DFT results

HISS gives a vacancy of Ga next to interstitial H in InGaZnO4 [P2/m] (with its cations ordered, net spin 1 μB at charge -1 and 0 μB at charge -2) (remark: one charge is never the lowest (negative U); such values missed their lab check) a vertical emission energy for radiative electron capture at charge state -1 of 0.80 eV, a vertical optical ionization energy, electron to the conduction band, initial charge state -2 of 3.38 eV, a classical (Franck-Condon) emission energy for radiative hole capture at charge -2 of 0.66 eV and an E_opt (vertical), hole photoionization to the valence band from charge -1 of 3.24 eV. hybrid DFT (HSE06) predicts that a Ge monovacancy in zincblende SiGe [F-43m] (alloy with ordered site occupancy, spin-only moment 0 μ_B at charge state 0, 1 μ_B at charge state -1) (remark: the same atoms are lower as another defect; the spin is unsure; such energies were too low in their lab check) has a vertical emission energy for radiative electron capture at charge state 0 of 0.37 eV, a vertical optical ionization energy, electron to the conduction band, initial charge state -1 of 0.73 eV, a classical (Franck-Condon) emission energy for radiative hole capture at charge -1 of 0.36 eV and an E_opt (vertical), hole photoionization to the valence band from charge 0 of 0.72 eV. HISS gives Bi on Ge's site next to a vacancy of Ge in diamond-cubic Ge [Fd-3m] (net spin 1 μB at charge -2 and 0 μB at charge -3) (remark: such values missed their lab check) a vertical emission energy for radiative electron capture at charge state -2 of 0.22 eV, a vertical optical ionization energy, electron to the conduction band, initial charge state -3 of 0.39 eV, a classical (Franck-Condon) emission energy for radiative hole capture at charge -3 of 0.67 eV and an E_opt (vertical), hole photoionization to the valence band from charge -2 of 0.84 eV. HISS gives vanadium substituting for In in bixbyite In2O3 [Ia-3] (at the In site with 6 O neighbors (average distance 2.19 Å), spin moment 0 μB in the +2 charge state and 1 μB in the +1 charge state) (remark: such values missed their lab check) a vertical emission energy for radiative electron capture at charge state +2 of 0.62 eV and a vertical optical ionization energy, electron to the conduction band, initial charge state +1 of 3.14 eV. HISS predicts that a F–H defect pair (F(i)–H(i)) in monoclinic HfO2 (net spin moment: 1 μB for charge -1, 0 μB for charge -2, metastable defect configuration for charge -1) (remark: one charge is never the lowest (negative U); the pair isn't bound at some charges; such values missed their lab check) has a vertical emission energy for radiative electron capture at charge state -1 of 0.96 eV and a vertical optical ionization energy, electron to the conduction band, initial charge state -2 of 5.05 eV. DD-r2SCAN gives an Au–Sb defect pair (Au(Si)–Sb(Si)) in Si-I (net spin moment: 2 μB for charge 0, 1 μB for charge -1) (remark: the spin is unsure; such values missed their lab check) a vertical emission energy for radiative electron capture at charge state 0 of 0.23 eV, a vertical optical ionization energy, electron to the conduction band, initial charge state -1 of 0.54 eV, a classical (Franck-Condon) emission energy for radiative hole capture at charge -1 of 0.61 eV and an E_opt (vertical), hole photoionization to the valence band from charge 0 of 0.92 eV. HISS predicts that Mg substituting for Ga in monoclinic Ga2O3 (on Ga bonded to 6 O at 2.00 Å on average, magnetization 2 μB per cell at charge +1 and 1 μB per cell at charge 0, not the lowest-energy form at charge 0) (remark: such values missed their lab check) has a vertical emission energy for radiative electron capture at charge state +1 of 3.09 eV. hybrid DFT (HSE06) predicts that F at an interstitial site in wurtzite GaN (net spin moment: 1 μB for charge 0, 0 μB for charge -1) (remark: one charge is never the lowest (negative U); such energies were too low in their lab check) has a vertical emission energy for radiative electron capture at charge state 0 of 0.56 eV and an E_opt (vertical), hole photoionization to the valence band from charge 0 of 2.66 eV. HISS gives Ir at an interstitial site in alpha-Al2O3 (net spin moment: 0 μB for charge +1, 1 μB for charge 0) (remark: one charge is never the lowest (negative U); such values missed their lab check) a vertical emission energy for radiative electron capture at charge state +1 of 0.95 eV, a vertical optical ionization energy, electron to the conduction band, initial charge state 0 of 5.44 eV, a classical (Franck-Condon) emission energy for radiative hole capture at charge 0 of 4.00 eV and an E_opt (vertical), hole photoionization to the valence band from charge +1 of 8.49 eV. hybrid DFT (HSE06) gives an Al monovacancy in wurtzite AlN (net spin moment: 2 μB for charge +1, 3 μB for charge 0) (remark: may be a broken-symmetry spin state; such energies were too low in their lab check) a vertical emission energy for radiative electron capture at charge state +1 of 4.14 eV, a vertical optical ionization energy, electron to the conduction band, initial charge state 0 of 5.04 eV, a classical (Franck-Condon) emission energy for radiative hole capture at charge 0 of 0.56 eV and an E_opt (vertical), hole photoionization to the valence band from charge +1 of 1.45 eV. HISS predicts that interstitial O in α-quartz SiO2 [P3221] (net spin 1 μB at charge -1 and 0 μB at charge -2, in a metastable form at charge -1) (remark: such values missed their lab check) has a vertical emission energy for radiative electron capture at charge state -1 of 1.59 eV, a vertical optical ionization energy, electron to the conduction band, initial charge state -2 of 5.93 eV, a classical (Franck-Condon) emission energy for radiative hole capture at charge -2 of 3.04 eV and an E_opt (vertical), hole photoionization to the valence band from charge -1 of 7.38 eV. DFT (r2SCAN) predicts that Pt substituting for Si in beta-Si3N4 (net spin moment: 1 μB for charge +1, 0 μB for charge 0) (remark: such energies were too low in their lab check) has a vertical emission energy for radiative electron capture at charge state +1 of 3.94 eV and an E_opt (vertical), hole photoionization to the valence band from charge +1 of 1.05 eV. hybrid DFT (HSE06) gives Ti on Si's site next to a vacancy of C in 4H-SiC [P63mc] (on the hexagonal site of C and the quasi-cubic site of Si, net spin 0 μB at charge 0 and 1 μB at charge -1) (remark: the spin is unsure; a lower electronic state was found; such energies were too low in their lab check) a vertical emission energy for radiative electron capture at charge state 0 of 0.76 eV, a vertical optical ionization energy, electron to the conduction band, initial charge state -1 of 1.69 eV, a classical (Franck-Condon) emission energy for radiative hole capture at charge -1 of 1.45 eV and an E_opt (vertical), hole photoionization to the valence band from charge 0 of 2.38 eV. DD-r2SCAN predicts that Re on Zr's site in monoclinic ZrO2 [P21/c] (net spin 1 μB at charge +2 and 2 μB at charge +1) (remark: such values missed their lab check) has a vertical emission energy for radiative electron capture at charge state +2 of 2.74 eV and a vertical optical ionization energy, electron to the conduction band, initial charge state +1 of 4.77 eV. HISS predicts that Pt substituting for Hf in ZrHfO4 [Pc] (net spin moment: 1 μB for charge -3, 0 μB for charge -4) (remark: it has rearranged away from the named sites; one charge is never the lowest (negative U); such values missed their lab check) has a vertical emission energy for radiative electron capture at charge state -3 of 0.32 eV and a vertical optical ionization energy, electron to the conduction band, initial charge state -4 of 3.62 eV.